First-principles data

8H-silicon carbide, under uniaxial strain of -3% in the [0001] direction / r2SCAN+D3(BJ) / CBM effective mass 0.38 m_e [expt.: unstrained SiC (α, wurtzite, P63mc): electron mass = 0.6 m_e]
InGa3Se4 in P3m1 / r2SCAN+rVV10 / m_h* (harmonic average over directions) 0.285 m_e